Calculated properties

pseudomorphic Ru overlayer on bare WC(0001)-W by DFT (PBEsol) (remark: the same calculation in r2SCAN+rVV10 missed its lab check on wetting) → energy per atom to add monolayer 1 from the unstrained bulk metal (negative if it wets) -0.31 eV, energy per atom to add monolayer 2 from the unstrained bulk metal 0.65 eV, energy per atom to add monolayer 3 from the unstrained bulk metal 0.22 eV, change in surface energy from the first monolayer, against the bulk metal -0.68 J/m², binding energy per atom of the first monolayer against free atoms (positive if bound) 8.08 eV
Re on Pt(111) in pseudomorphic registry by r2SCAN+rVV10 (remark: this method missed its lab check on wetting; the slab's magnetism may be an artefact) → energy per atom to add monolayer 1 from the unstrained bulk metal (negative if it wets) 0.57 eV, energy per atom to add monolayer 2 from the unstrained bulk metal -0.42 eV, energy per atom to add monolayer 3 from the unstrained bulk metal 0.09 eV, change in surface energy from the first monolayer, against the bulk metal 1.37 J/m², binding energy per atom of the first monolayer against free atoms (positive if bound) 7.39 eV, energy per atom to bury the first monolayer under the substrate's top layer -0.89 eV
Co on V(100) in pseudomorphic registry by r2SCAN+rVV10 (remark: this method missed its lab check on wetting; the slab's magnetism may be an artefact; the reference is hcp Co, though this method puts fcc lower) → energy per atom to add monolayer 1 from the unstrained bulk metal (negative if it wets) -0.19 eV, energy per atom to add monolayer 2 from the unstrained bulk metal 0.03 eV, energy per atom to add monolayer 3 from the unstrained bulk metal -0.03 eV, change in surface energy from the first monolayer, against the bulk metal -0.34 J/m²
Ir on Mo(100) in pseudomorphic registry by DFT (PBEsol) (remark: the same calculation in r2SCAN+rVV10 missed its lab check on wetting) → energy per atom to add monolayer 1 from the unstrained bulk metal (negative if it wets) -0.47 eV, energy per atom to add monolayer 2 from the unstrained bulk metal 0.83 eV, energy per atom to add monolayer 3 from the unstrained bulk metal 0.64 eV, change in surface energy from the first monolayer, against the bulk metal -0.77 J/m², binding energy per atom of the first monolayer against free atoms (positive if bound) 8.85 eV, energy per atom to bury the first monolayer under the substrate's top layer 0.77 eV